{"compound": "Fe3Pd2SiSe12", "space_group": "C2/c", "method": "r2SCAN", "largest local moment [μB]": 3.02, "magnetization [T]": 0.00, "absolute DOS spin polarization at EF [%]": 0.00, "E(lowest non-FM order) − E(FM) [meV per magnetic atom]": -148}
{"compound": "BeAl2O4", "space_group": "Fd-3m", "system": "temperature: 300", "lab value": "BeAl2O4 (Pnma): thermal conductivity = 23 W/(m K) (single crystal, undoped)", "method": "r2SCAN", "lattice contribution to the thermal conductivity at 300 K, maximized over direction (Boltzmann equation, r2SCAN functional) [W/m-K]": 35.00, "average LTC at 300 K excluding isotope scattering, from r2SCAN Boltzmann transport calculations [W/m-K]": 35.17, "four-phonon scattering fraction for heat-carrying modes at 300 K from the Boltzmann transport equation with r2SCAN [%]": 4.0, "phonon mean free path at 50% cumulative lattice thermal conductivity at 300 K (BTE, r2SCAN) [nm]": 48.2, "lattice thermal conductivity along the a axis at 300 K from the Boltzmann transport equation with r2SCAN [W/m-K]": 35.00, "κ_lat,b (300 K, BTE, r2SCAN) [W/m-K]": 35.00}
{"compound": "Cd3Au2", "space_group": "Cmcm, no. 63", "system": "(0 1 0) surface", "method": "r2SCAN", "workfunction [eV]": 4.29}
{"compound": "Ti2Ag5B2", "space_group": "Pmmn", "method": "r2SCAN", "net spin moment [μB/atom]": 0.00}